First-principles data

r2SCAN predicts that interstitial He diffusion in Ti5Si3 (pentatitanium trisilicide) (P63/mcm) (highest-lying saddle-point configuration for helium migration in the [001] direction, 6-fold coordinated by titanium) has a shortest He-Ti distance of 2.14 Å, a distance of He from the nearest ideal Ti site of 2.02 Å and a length of He's hop of 2.56 Å.